First-principles data

| Crystal | Space group | Case | Method | Total magnetic moment per atom [μB per atom] |
|---|---|---|---|---|
| InAuNi2 | I-4m2, no. 119 | (100) facet, 3.8 Å film | LDA | 0.18 |
| VMo2Se5Te | Cm, no. 8 | - | r²SCAN+D3(BJ) | 0.10 |
| Fe3CaO4 | Pm-3m, no. 221 | - | r2SCAN | 1.50 |
| Sn3V2Te10 | C2/m, no. 12 | - | MVS | 0.16 |
| Mn3N2 (trimanganese dinitride) | - | (101) surface slab, about 11 Å thick, with Co for the outermost Mn | HSE06 | 1.62 |
| U2SbN2 | I4/mmm, no. 139 | (101) facet, 3.6 Å film | r2SCAN | 0.61 |
| Pt4NiAg | P4/mmm | (101) surface, 10.7 Å film | r²SCAN+rVV10 | 0.30 |
| ZnNiPt2 | I4/mmm, no. 139 | (100) facet, 9.7 Å film | HSE06 | 0.40 |